DFT results

| crystal | system | theory | remark | intensity-weighted mean harmonic frequency [cm^-1] | harmonic vibrational frequency upon H-to-D isotopic substitution [cm^-1] |
|---|---|---|---|---|---|
| (101)-oriented alpha-cristobalite SiO₂ with 4.9 Q3 Si-OH surface sites per nm² | band of the rock of CH3 bonded to Si (the highest in wavenumber of 3 such; 3 modes per cell) at the reacting site before the step O-SiMe3* + Al2Me6 → O-Al2Me5* + SiMe4 (earlier: SiMe3(NMe2) binds at O-H and loses NMe2 as HNMe2), cell covering 1.6 square nanometres | r2SCAN+rVV10 | such values missed their lab check in r2SCAN+rVV10 | 859 | 752 |